Simulation summary

bare (0001) face of ruthenium, HfCl4 adsorbed on a full inhibitor layer of aniline (bound by aniline → C6H6N* + ½ H2; 1.9 per nm²), less one molecule per cell,, slab cell with a surface area of 1.57 nm² | optB88-vdW//r2SCAN+rVV10 (remark: not checked against measurements) | adsorption energy of the intact molecule, negative when bound -2.90 eV
CSi [P6₃mc], 4H structure, uniaxial strain ⊥ (0001), zero transverse strain | PBEsol (remark: not checked against measurements) | σ_ideal (uniaxial strain, first true-stress peak) 47.7 GPa | engineering strain corresponding to the ideal tensile strength 15 %